Calculated properties

At the RPBE+D3 level, a neutral Si interstitial in Si4GeC3 (P-43m) (32-atom cell) shows an electronic DOS in a window of about ±0.4 eV centered on the Fermi energy of 0.076 states/eV per atom. At the r2SCAN meta-GGA level, ordered TiSi0.875Ge0.125 (P2/m) shows an electronic DOS in a window of about ±0.4 eV centered on the Fermi energy of 0.545 states/eV per atom.